First-principles data

Formula  Space group  Case  experimental value  Method  Remark  Result
Li5PSe  P4/mmm  -  -  LDA  -  volume 14.4 Å³/atom
LaKI4  P4/mmm  -  -  PBEsol  -  static permittivity 11.8
CrAu3  Pm-3m  spins up-up-down  -  PBEsol  -  net moment 0.36 μB/atom
InAg2SeS2  Cc  +3% biaxial strain in the (001) plane  -  SOGGA  doubtful: the average over energy may be far from the value at the Fermi level itself, and can even change the other way  density of states within about 0.4 eV of the Fermi level 0.490 states/eV per atom
AgBiSeTe  R-3m  -  -  r²SCAN  doubtful: it includes the strain energy of another functional's geometry  energy of formation -0.23 eV/atom
CaSrO2  P-3m1  -  -  HSE06  -  energy of formation -2.74 eV/atom
SnSSe  P63mc  +1% biaxial strain in the (0001) plane  -  PET-OMat-S+D3(BJ) (machine-learned potential)  -  lowest optical phonon at the zone centre (negative if imaginary) 26.10 cm⁻¹
Ga2In5PSb6  R3m  -  -  r²SCAN  -  density 5.469 g/cm³; mean distance to the nearest neighbour 2.699 Å; lattice constant a 4.486 Å; lattice constant c 77.08 Å; mean distance from the P site to its 4 nearest neighbours 2.608 Å
wurtz-stannite GaCd2AgS4  -  -1.2% uniaxial strain along [001]  unstrained GaCd2AgS4 (orthorhombic, Pmn21): optical gap = 2.15 eV (300 K)  r²SCAN  -  calculated band gap 1.60 eV
Hf5Al15La3O37  Cc  -  -  MACE-MPA-0 (machine-learned potential)  -  bulk modulus 126 GPa
KZnP  P-6m2  on the lattice of RbZnP  -  PBEsol  -  shear modulus (Hill average) 22.05 GPa; Young's modulus (Hill average) 53.68 GPa; elastic constant C11 109.6 GPa; elastic constant C12 31.62 GPa; elastic constant C13 0.56 GPa
CuMoO4  Cmcm  +0.8% uniaxial strain along [100]  -  GW (G0W0 from HSE06)  -  calculated band gap 5.10 eV
Cu2SrO2  I41/amd  +2% biaxial strain in the (001) plane  -  PBEsol  -  hole mass (harmonic mean over directions) 0.730 m_e; energy relative to the unstrained cell 2.943 meV/atom; mean in-plane stress, positive in tension 1.767 GPa
MnGa4CuSe8  R3m  -  -  HSE06  -  net moment 0.28 μB/atom
Fe3Co5Pd2  P3m1  -  -  r²SCAN  -  density of states within about 0.2 eV of the Fermi level 0.870 states/eV per atom; spin polarisation near the Fermi level -69.61 %; largest spin moment on one atom 2.956 μB
HgCu2GeSeTe3  Cm  -  -  rev-vdW-DF2  doubtful: it includes the strain energy of another functional's geometry  energy of formation -0.10 eV/atom